Simulation summary

trigonal Al2 Sc1 Si2 (P3̄m1, no. 164) / GGA-PBEsol / formation enthalpy: -0.32 eV atom⁻¹
VAuAl (P63/mmc) / GGA-PBEsol (remark: not the ground state) / formation enthalpy: -0.23 eV atom⁻¹
TiHf3Mo2C3 (P3m1) / r²SCAN / formation enthalpy: -0.56 eV atom⁻¹
cubic Cu4 Ru1 Ti1 (F4̄3m, no. 216) / PET-MAD-S 1.6 (machine-learned potential) / formation enthalpy: -0.08 eV atom⁻¹
tetragonal ordered TaGe₀.₅Si₁.₅ (P4/nmm, no. 129) / PET-OMAD-S (machine-learned potential) / formation enthalpy: -0.42 eV atom⁻¹
tetragonal As1 Ba1 Cd1 H1 (P4/nmm, no. 129) / r²SCAN / formation enthalpy: -0.77 eV atom⁻¹
hexagonal Au5 Hf1 (P6̄2m, no. 189) / OFR2 / formation enthalpy: -0.32 eV atom⁻¹
trigonal Mg1 O6 Zn5 (P3m1, no. 156) / N12 (remark: doubtful: it includes the strain energy of another functional's geometry) / formation enthalpy: -1.66 eV atom⁻¹
rhombohedral cadmium metasilicate (CdSiO₃) (R3̄, no. 148) / DFT-LDA / formation enthalpy: -2.50 eV atom⁻¹; vs experiment: CdSiO3 (monoclinic, P21/c): formation enthalpy = -1189 kJ/mol (298 K)
rhombohedral ordered Ta₀.₆Nb₀.₄ (R3̄m, no. 166) / HSE / formation enthalpy: -0.01 eV atom⁻¹
monoclinic Bi1 K1 O2 (C2/c, no. 15) / r2SCAN+D3(BJ) / formation enthalpy: -1.54 eV atom⁻¹
Mg4LaCd (P4/mmm) / MACE-MPA-0 (machine-learned potential) / formation enthalpy: -0.07 eV atom⁻¹